Calculated properties

compound, system, theory, remark, energy relative to O on the surface [eV]
subsurface O interstitial at the Si-terminated CoSi2(111) surface, "the most weakly bound atom of an adsorbed layer of 4.0 O atoms/nm² (2 per cell), with the others left on the surface, most stable site up to 2.58 Å deep", r2SCAN+rVV10 on rescaled rev-vdW-DF2 geometries, the same calculation in rev-vdW-DF2 missed its lab check on pure metals; the thin clean slab is slightly more stable with its upper planes slid, 1.60
subsurface O interstitial at the Si-terminated TaSi2(10-12) surface, "the most weakly bound atom of an adsorbed layer of 4.9 O atoms/nm² (5 per cell), with the others left on the surface, most stable site up to 2.15 Å deep", RPBE on rescaled rev-vdW-DF2 geometries, the same calculation in rev-vdW-DF2 missed its lab check on pure metals, 1.01
subsurface O interstitial at the Si-terminated (112) surface of tetragonal MoSi2, "the most weakly bound atom of an adsorbed layer of 4.8 O atoms/nm² (4 per cell), with the others left on the surface, most stable site 2.15 to 4.3 Å deep", RPBE on rescaled rev-vdW-DF2 geometries, the same calculation in rev-vdW-DF2 missed its lab check on pure metals; a host atom moved far off its site, 3.67
subsurface interstitial O under the Cu(111) surface, "the most weakly bound atom of an adsorbed layer of 15.8 O atoms/nm² (8 per cell), with the others left on the surface, most stable site 2.15 to 4.3 Å deep", rev-vdW-DF2, "this method missed its lab check on pure metals; metastable, as a structure with a displaced host atom lies over 1 eV lower; reference state: magnetic, but relaxed without spin; reference state: metastable, as a structure with a displaced host atom lies over 1 eV lower", -1.64
subsurface O interstitial at the Al-terminated Al3Ta(110) surface, "the most weakly bound atom of an adsorbed layer of 10.0 O atoms/nm² (7 per cell), with the others left on the surface, most stable site 2.15 to 5 Å deep", BEEF-vdW on rescaled rev-vdW-DF2 geometries, "the same calculation in rev-vdW-DF2 missed its lab check on pure metals; reference state: metastable, as a structure with one of the layer's atoms under the surface lies lower", 1.99